{"formula": "C11H9CuIN3O", "sg": "P-1", "case": "electrons", "xc": "HSE06 + spin-orbit coupling", "highest power factor over relaxation time (600 K) [×10¹⁰ W/(m K² s)]": 5.7, "highest power factor over relaxation time (900 K) [×10¹⁰ W/(m K² s)]": 5.3}
{"formula": "CdZn4S5", "sg": "P3m1", "case": "holes", "xc": "HSE06 + spin-orbit coupling", "highest power factor over relaxation time (with a coefficient of at least 100 microvolt per K, 900 K) [×10¹⁰ W/(m K² s)]": 15}